Within HSE06, O on N's site with added H near the interface of Si3N4 on the polar faces of Al0.25Ga0.75N (depth 4.1 Å in Al0.25Ga0.75N from interface 1 between metal-polar (0001) Al0.25Ga0.75N and Si3N4) (remark: one site in one model; the passivant doesn't stay bonded at the defect) is found to have a net magnetic moment (spin only) in charge state 0 of 0.00 Bohr magnetons.